Calculated properties

Bi$_{2}$Te$_{2}$Se in R-3m, No. 166, atomically thin sheet, 3 layers thick by PBE+D3(BJ) => average nearest-neighbour interatomic distance 3.051 angstrom, thickness excluding van der Waals radii 27.06 angstrom, mean spacing of neighbouring layers 9.915 angstrom
In, (001) film, about 11 Å thick, with Sn for the outermost In by PBEsol => average nearest-neighbour interatomic distance 3.262 angstrom, thickness excluding van der Waals radii 9.001 angstrom, nearest-neighbor distance between a substituted site and the rest of the film 3.256 angstrom
LuTaO$_{4}$(001) surface in P2/c, No. 13, t$_{film}$ = 7.9 Å by PBE => average nearest-neighbour interatomic distance 1.938 angstrom, slab thickness between the outermost nuclei 7.007 angstrom, separation of the closest pair of atoms 1.834 angstrom
Ti$_{2}$CN(001) surface in Pmmn, No. 59, t$_{film}$ = 6.0 Å by PBEsol => average nearest-neighbour interatomic distance 2.009 angstrom, slab thickness between the outermost nuclei 4.500 angstrom, separation of the closest pair of atoms 1.975 angstrom
Sc$_{2}$Al(10-10) surface in P6$_{3}$/mmc, No. 194, t$_{film}$ = 8.4 Å by PBEsol => average nearest-neighbour interatomic distance 2.833 angstrom, slab thickness between the outermost nuclei 7.100 angstrom, separation of the closest pair of atoms 2.706 angstrom
TiPtSi(001) surface in Pnma, No. 62, t$_{film}$ = 3.7 Å by PBE => average nearest-neighbour interatomic distance 2.452 angstrom, slab thickness between the outermost nuclei 2.271 angstrom, separation of the closest pair of atoms 2.360 angstrom
zinc-blende GaBi(110) surface, t$_{film}$ = 9.0 Å by PBEsol => average nearest-neighbour interatomic distance 2.733 angstrom, slab thickness between the outermost nuclei 7.353 angstrom, separation of the closest pair of atoms 2.723 angstrom
TiRuTe in F-43m, (110) surface, 6.4 Å film by r2SCAN => average nearest-neighbour interatomic distance 2.544 angstrom, slab thickness between the outermost nuclei 4.812 angstrom, separation of the closest pair of atoms 2.394 angstrom
Hg4ZnTe5 in Imm2, (100) surface, 6.7 Å film by LDA => average nearest-neighbour interatomic distance 2.672 angstrom, slab thickness between the outermost nuclei 4.966 angstrom, separation of the closest pair of atoms 2.538 angstrom
ZrTi$_{2}$(10-10) surface in P6/mmm, No. 191, t$_{film}$ = 12.1 Å by PBEsol => average nearest-neighbour interatomic distance 2.726 angstrom, slab thickness between the outermost nuclei 10.56 angstrom, separation of the closest pair of atoms 2.573 angstrom
HfTa2Si6 in C222, (001) surface, 13.3 Å film by PBEsol => average nearest-neighbour interatomic distance 2.581 angstrom, slab thickness between the outermost nuclei 11.23 angstrom, separation of the closest pair of atoms 2.552 angstrom
FeO(101) surface in P4$_{2}$/mmc, No. 131, t$_{film}$ = 9.9 Å by PBE (remark: not the ground state) => average nearest-neighbour interatomic distance 1.889 angstrom, slab thickness between the outermost nuclei 9.315 angstrom, separation of the closest pair of atoms 1.853 angstrom
PbSnSSe(11-20) surface in R3m, No. 160, t$_{film}$ = 12.8 Å by PBE => average nearest-neighbour interatomic distance 2.738 angstrom, slab thickness between the outermost nuclei 10.95 angstrom, separation of the closest pair of atoms 2.650 angstrom
TiMoSi$_{2}$, thin (100)-oriented layer, ~8 Å thick, indexed on the ordered crystal's axes, outermost Ti replaced by Zr by PBE => average nearest-neighbour interatomic distance 2.469 angstrom, thickness excluding van der Waals radii 6.149 angstrom, nearest-neighbor distance between a substituted site and the rest of the film 2.629 angstrom
LiAg$_{2}$Ge(110) surface in Fm-3m, No. 225, t$_{film}$ = 9.1 Å by PBE => average nearest-neighbour interatomic distance 2.736 angstrom, slab thickness between the outermost nuclei 7.075 angstrom, separation of the closest pair of atoms 2.704 angstrom
Zn5S4Se in R3m, (11-20) surface, 7.7 Å film by PBEsol => average nearest-neighbour interatomic distance 2.277 angstrom, slab thickness between the outermost nuclei 6.494 angstrom, separation of the closest pair of atoms 2.238 angstrom